CdZnF<sub>4</sub> (space group No. 65), -1% uniaxial deformation along [100]; PBEsol; longest distance from F to its first shell of neighbours 2.229 Å; mean transverse strain 0.300 %